LiInSe2 (Pna21), (010) surface, 17.1 Å film / GGA-PBE / surface formation energy 0.34 J m⁻²
clinoenstatite-type MgGeO$_{3}$, (001) surface plane, 5.1-Å-thick slab / PET-MAD-S 1.6 (machine-learned potential) / surface formation energy 1.29 J m⁻²
PtSn4 (Ccce) / GGA-PBEsol / average DOS within approximately ±0.2 eV of the Fermi level 0.315 states/eV per atom
SnGeSiN4 (Cc) / GGA-PBEsol / cell parameter a 6.890 Å / b-axis length 9.930 Å / lattice constant c 5.954 Å / density 5.492 g/cm3 / mean nearest-neighbor separation 1.800 Å / angle β between the conventional lattice vectors a and c 125.1 deg
monoclinic ordered Al$_{1.5}$Ga$_{0.5}$O$_{3}$ (Cm, No. 8) / GGA-PBEsol / V/N 9.8 A^3/atom
orthorhombic hafnium platinum silicide HfPtSi$_{2}$ (Pmn2$_{1}$, No. 31), (100) surface plane, 4.1-Å-thick slab / GGA-PBEsol (remark: doubtful: it includes the strain energy of another functional's geometry) / surface formation energy 1.45 J m⁻²
rutile TiO$_{2}$ (P4$_{2}$/mnm, No. 136), N at the O position, substituted fraction x = 1/16 / GGA-PBE / cell parameter a 4.654 Å / lattice constant c 2.978 Å / average distance from the dopant site to its 3 nearest neighbors 2.011 Å / volumetric strain based on volume per atom 0.689 %
trigonal Hf$_{6}$CN$_{5}$ (P$\bar{3}$m1, No. 164), O at the N position (site 1 of 3), substituted fraction x = 1/15 / GGA-PBE / cell parameter a 3.226 Å / lattice constant c 15.75 Å / average distance from the dopant site to its 6 nearest neighbors 2.372 Å / volumetric strain based on volume per atom 0.177 %